1. C-type yttrium sesquioxide, Bi-for-Y substitution, charge -1, spin 1/2, on the Y site with 6 O at a mean 2.28 Å, about C3 symmetry, nucleus: Bi with 6 O at 2.37 to 2.61 Å, part of the defect and with the most spin: DD-PBE0 on HSE06 geometries (remark: this charge is never the stable one; the isotropic part lacks core polarization) ²⁰⁹Bi isotropic hyperfine parameter a -1588 MHz, b for ²⁰⁹Bi (A∥ = a + 2b) 618 MHz